First-principles data

crystal, space group, system, method, computed minimum direct energy gap [eV]
TlAlK2I6, R3, on the lattice of K2ScTlI6, HISS, 3.270